Simulation summary

Formula & Case & Functional & Remark & Initial-state Ga 1s binding-energy shift (relative to its element's mean in the defect-free film) [eV] & Initial-state Ga 1s binding-energy shift (relative to the same atom without the defect) [eV] \\
\hline
amorphous InGaZnO4 with a low mass density of 4.75 g cm⁻³ & Ga atom (bonded to 4 O; 3.28 Å from the defect) at an O vacancy holding one H (charge +1; as H on metal; the missing O was bonded to 2 In and 1 Ga; nearest metals Ga at 1.8 Å, In at 2.3 Å, In at 2.7 Å, Zn at 3.2 Å and In at 3.5 Å) & r2SCAN meta-GGA & not checked against measurements; a learned potential made the glass; without the cell's charged background, about 0.2 eV higher per unit of positive charge; with the core hole its sign may differ & 0.58 & 0.21 \\